Compound, System, Method, Remark, "avg. absolute ²H QCC (C_Q, 32 sites) [MHz]", Lower end of the range of ²H C_Q magnitudes at 32 sites [MHz], Highest absolute value of C_Q(²H) across 32 sites [MHz], Variability (1 SD) in the magnitude of the ²H QCC (C_Q) across 32 sites [MHz], "Average absolute quadrupolar coupling constant C_Q of H-2, 8 sites with its O bonded to 2 Ga [MHz]", "²H nuclear quadrupole coupling constant C_Q for H on O coordinated to 1 Ga and 1 Zn (mean absolute value, 5 sites) [MHz]"
amorphous indium gallium zinc oxide with an atomic ratio of In:Ga:Zn = 1:2:1, hydroxyl's H at interstitial H (charge +1), LAK on r2SCAN geometries, "such values missed their lab check, which had only other elements; a learned potential made the glass; some sites include a lasting rearrangement of the glass", 0.243, 0.155, 0.311, 0.043, 0.244, 0.239